Computed values

Compound, Space group, Theory, Volume per atom [Å3/atom]
Ca₃TaTi₂O₉, "P3̄m1, no. 164", PBEsol, 12